DFT results

Calculations on an isolated pair of neutral Lu and Bi atoms (lowest electronic state found, the interaction energy over the bare nuclei's repulsion) with scalar-relativistic r²SCAN (remark: not checked against measurements) yield a screening function at an interatomic distance of 0.45 Å of 0.0413, a screening function at an interatomic distance of 0.5 Å of 0.0321, a screening function at an interatomic distance of 0.6 Å of 0.0198, a screening function at an interatomic distance of 0.7 Å of 0.0128, a screening function at an interatomic distance of 0.8 Å of 0.00849 and a screening function at an interatomic distance of 0.9 Å of 0.00576.

Calculations on a single Cu atom adsorbed at an A-type, square-microfaceted step of Ir(111) with transition-state theory on RPBE with r²SCAN+rVV10's prefactor (remark: the same calculation in r2SCAN+rVV10 missed its lab check on barriers; only a scale, as the barrier is under 3 kT) yield a Γ<sub>hop</sub> per path on the terrace at 400 °C of 2e+11 s⁻¹.